Computed values

* RuV₃ in Cmcm, #63: optB88-vdW (remark: doubtful: it includes the strain energy of another functional's geometry) formation energy from the elements -0.30 eV per atom
* ordered Sr₀.₅Ca₀.₅MgCu₂ in P4/mmm, #123, 2:2 superlattice: r²SCAN cell volume per atom 19.7 Å³ per atom